Simulation summary

| Formula | Space group | Case | Theory | net spin magnetic moment per cell [μB] | Maximum local spin moment [μB] |
|---|---|---|---|---|---|
| Fr<sub>2</sub>AsCl<sub>5</sub> | I4mm, tetragonal | neutral vacancy on the francium sublattice, supercell size: 32 atoms | DFT-r2SCAN | 0.949 | 0.082 |